Computed values

At the PBE level, Ba2SnTiO6 (P4/mmm) (+1% biaxial strain in the (110) plane, other dimensions held) shows a calculated bandgap of 1.74 eV.